{"formula": "Ir6MnW", "sg": "P-6m2, No. 187", "xc": "DFT-r2SCAN", "total magnetic moment per atom [μ_B/atom]": 0.0}